DFT results

## chromium-doped AlN, hexagonal BN-like polymorph with planarity enforced, 4.17% cation-site doping, stress-free, one quasi-random Al46Cr2N48 cell
DFT-r2SCAN results
remark: the same calculation in HSE06 missed its lab check
theoretical band gap (counting any defect levels): 1.1 eV

## MoSe2 (3 layers, stacked AbA BcB CaC), sites lettered from the bottom, anions in capitals
HSE06 on r2SCAN+rVV10 geometries results
remark: not checked against measurements
theoretical band gap: 1.6 eV

## tetragonal (P42/nmc) ZrO2 doped with 6.25 at.% Si (cation basis), clamped to the polar phase's (001) plane at +1% biaxial strain, in its own lowest orientation, one quasi-random Zr30Si2O64 cell
HSE06 on r2SCAN+rVV10 geometries results
remark: not checked against measurements; the tetragonal cell is distorted, and is tetragonal only on average
theoretical band gap (counting any defect levels): 5.7 eV

## a parallel bilayer of CdI2-type CaCl2 on InSe in AbbA CaB stacking, sites lettered from the bottom, anions in capitals, strained to a common lattice
HSE06 on r2SCAN+rVV10 geometries results
remark: not checked against measurements
theoretical band gap: 2.3 eV

## wurtzite AlN with Yb on 33.3% of the cation sites, stress-free, one quasi-random Al32Yb16N48 cell, uniform polarization reversal through the layered hexagonal structure
HSE06 on r2SCAN+rVV10 geometries results
remark: 4f levels left out
theoretical band gap (at the transition state): 2.6 eV

## Ge-substituted anatase TiO2 (3 Ge on Ti sites per 8 formula units), one quasi-random cell, stress-free, space group P2
DFT (LDA) results
remark: not checked against measurements
theoretical band gap: 2.3 eV

## beryllium-doped Hf0.5Zr0.5O2 in the polar Pca2_1 phase, Be on 3.12% of cation sites with compensating V_O on 1.56% of O sites, stress-free, one quasi-random Zr16Hf15BeO63 cell, uniform polarization reversal through the tetragonal structure
HSE06 on r2SCAN+rVV10 geometries results
theoretical band gap (at the transition state): 5.4 eV

## antipolar o-ZrO2 (Pbca) with 12.5% of cation sites occupied by Al and 12.5% by Ta, stress-free, one quasi-random Zr24Al4Ta4O64 cell
HSE06 on r2SCAN+rVV10 geometries results
remark: not checked against measurements
theoretical band gap (counting any defect levels): 5.0 eV

## the 180° domain wall on (31-40) in wurtzite GaN, an IDB* with a kink every 3½ cells, whose step moves those kinks, at +2% biaxial strain across the polar axis
r2SCAN+rVV10 results
remark: not checked against measurements; small changes of the gap are unreliable
theoretical band gap (of a single domain, on the supercell's k-mesh): 2.1 eV
theoretical band gap (with the walls, on the supercell's k-mesh): 2.1 eV
valence band edge relative to a single domain's: 0.04 eV
conduction band edge relative to a single domain's: 0.02 eV

## La/W co-substituted Pca2₁ Hf0.5Zr0.5O2 (La on 12.5% of cation sites, W on 6.25% of cation sites), stress-free, one quasi-random Hf13Zr13La4W2O64 cell
DFT-HSE06 results
remark: not checked against measurements
theoretical band gap (counting any defect levels): 4.1 eV

## gallium-doped Al0.67Sc0.33N, hexagonal BN-like polymorph with planarity enforced, 8.33% cation-site doping, clamped to the wurtzite phase's (0001) plane at -2% biaxial strain, one quasi-random Al28Sc16Ga4N48 cell
HSE06 on r2SCAN+rVV10 geometries results
remark: this method missed its lab check
theoretical band gap (counting any defect levels): 2.7 eV

## barium-doped HfO2 in the polar Pca2_1 phase, Ba on 3.12% of cation sites with compensating V_O on 1.56% of O sites, (111) film at -1% biaxial strain, one quasi-random Hf31BaO63 cell, lowest unconstrained path found for polarization reversal in 32 formula units
HSE06 on r2SCAN+rVV10 geometries results
theoretical band gap (at the transition state): 5.6 eV

## antipolar o-HfO2 (Pbca) with 3.12% of cation sites occupied by Lu and 3.12% by Ta, stress-free, one quasi-random Hf30LuTaO64 cell
HSE06 on r2SCAN+rVV10 geometries results
remark: not checked against measurements
theoretical band gap (counting any defect levels): 5.4 eV

## rock salt Al0.67Sc0.33N with Ga on 25% of the cation sites, stress-free, one quasi-random Al20Sc16Ga12N48 cell
DFT-PBEsol results
remark: the same calculation in HSE06 missed its lab check
theoretical band gap (counting any defect levels): 1.5 eV

## polar orthorhombic (Pca21) ZrO2 with La on 6.25% of the cation sites, Ce on 3.12% of the cation sites and compensating vacancies on 1.56% of the O sites, stress-free, one quasi-random Zr29La2CeO63 cell, uniform polarization reversal with oxygen crossing the cation planes, through Pbcm
HSE06 on r2SCAN+rVV10 geometries results
theoretical band gap (at the transition state): 3.7 eV

## (Y, Mo) co-doped rutile TiO2 with 2 Y and 1 Mo on Ti sites in 8 formula units, lowest arrangement found, stress-free, space group Imm2
HSE06 on r2SCAN+rVV10 geometries results
remark: not checked against measurements
theoretical band gap: 3.9 eV